DFT results

DFT (PBEsol) run on TlBr2I (P63/mmc, #194), tellurium replacing iodine, 1 in 8 finished: substitution energy = 1.36 eV
PET-OMat-S (machine-learned potential) run on TaMoN (P4/nmm, #129), sodium replacing tantalum, 1 in 8 finished: substitution energy = 1.96 eV
DFT (r2SCAN) run on ordered Cd0.75Zn0.25S0.75Se0.25 (Cm, #8), copper replacing zinc, 1 in 4 finished: substitution energy = 1.93 eV
hybrid DFT (HSE06) run on Ta2NbIn2S6 (C2, #5), tellurium replacing sulfur, 1 in 18 (remark: doubtful: it includes the strain energy of another functional's geometry) finished: substitution energy = 1.25 eV
vdW-DF run on Al6C3N2 (R-3m, #166), bromine replacing carbon (4-fold site), 1 in 9 (remark: doubtful: it includes the strain energy of another functional's geometry) finished: substitution energy = 3.38 eV
HSE06+D3(BJ) run on CdI2-type nickel dioxide, copper replacing nickel, 1 in 9 (remark: doubtful: it includes the strain energy of another functional's geometry) finished: substitution energy = 3.33 eV
hybrid DFT (HSE06) run on Zr2InSn (P4/mmm), Tl substituting for In, 1 in 8 (remark: doubtful: it includes the strain energy of another functional's geometry) finished: substitution energy = 0.51 eV
SCAN+rVV10 run on tetragonal lead titanium oxide, strontium replacing titanium, 1 in 8 (remark: doubtful: it includes the strain energy of another functional's geometry) finished: substitution energy = 6.09 eV
r2SCAN+rVV10 run on ordered Mg0.5Cd0.25Zn0.25O (Pm, #6), silver replacing cadmium (site 1 of 2), 1 in 4 (remark: doubtful: it includes the strain energy of another functional's geometry) finished: substitution energy = 3.05 eV
optB88-vdW run on TiRh4Zn2Al (P4/mmm, #123), vanadium replacing titanium, 1 in 4 (remark: doubtful: it includes the strain energy of another functional's geometry) finished: substitution energy = 1.31 eV
DFT (LDA) run on Al3N2P (I-4m2, #119), selenium replacing phosphorus, 1 in 9 (remark: doubtful: it includes the strain energy of another functional's geometry) finished: substitution energy = 0.15 eV
hybrid DFT (HSE06) run on PbCd3Se2Te2 (Cm, #8), antimony replacing selenium (4-fold site), 1 in 8 (remark: doubtful: it includes the strain energy of another functional's geometry) finished: substitution energy = 1.91 eV
hybrid DFT (HSE06) run on Ag3Ga2AlSe6 (I-4), Cd substituting for Ga (site 2 of 3), 1 in 4 (remark: doubtful: it includes the strain energy of another functional's geometry) finished: substitution energy = 1.43 eV
optB88-vdW run on Ir3Si (I4/mcm, #140), zinc replacing silicon, 1 in 8 (remark: doubtful: it includes the strain energy of another functional's geometry) finished: substitution energy = 1.75 eV
hybrid DFT (HSE06) run on Ca3Ni2Zn2Sb4 (P-3m1, #164), copper replacing zinc, 1 in 6 finished: substitution energy = 0.51 eV
r2SCAN+rVV10 run on AlVO4 (aluminum orthovanadate) (F-43m, #216), germanium replacing aluminum, 1 in 8 (remark: doubtful: it includes the strain energy of another functional's geometry) finished: substitution energy = 5.33 eV
DFT (r2SCAN) run on Co2AlSi2 (P-3m1, #164), lithium replacing cobalt, 1 in 12 finished: substitution energy = 1.32 eV
rVV10 run on ordered PtSSe0.75Te0.25 (P3m1, #156), gallium replacing platinum (next to 6 Se), 1 in 12 finished: substitution energy = -0.28 eV
PET-OMat-S (machine-learned potential) run on Pd7Ge (Fm-3m), Sn substituting for Ge, 1 in 4 finished: substitution energy = -0.55 eV
DFT (r2SCAN) run on La4As2SbBi (P2/m, #10), strontium replacing lanthanum (next to 3 As, 2 Bi and 1 Sb), 1 in 16 finished: substitution energy = 1.14 eV
DFT (LDA) run on Cs3SbTe3 (R3m), Zn substituting for Sb, 1 in 4 (remark: doubtful: it includes the strain energy of another functional's geometry) finished: substitution energy = 0.46 eV
hybrid DFT (HSE06) run on β-nickel monoaluminide, magnesium replacing nickel, 1 in 16 finished: substitution energy = 2.12 eV
DFT (r2SCAN) run on CrMo2CN2 (P-6m2), P substituting for N, 1 in 8 (remark: doubtful: the cells may be in different spin or electronic states, so their differences needn't come from the stated change) finished: substitution energy = 0.67 eV
DFT (LDA) run on Mg2Cd3ZnS6 (P3m1, #156), silver replacing cadmium (site 1 of 3), 1 in 12 (remark: doubtful: it includes the strain energy of another functional's geometry) finished: substitution energy = 2.07 eV